Simulation summary

At the r²SCAN level, an O vacancy in amorphous InGaZnO4 of low density (5.24 g/cm³) (168-atom sample no. 1) (remark: a learned potential made the glass; not checked against measurements) shows a mean energy over all O sites, relative to the most stable form found (charge +2, each only locally relaxed) of 1.64 eV and a standard deviation of the energy over all O sites (charge +2, each only locally relaxed) of 0.70 eV.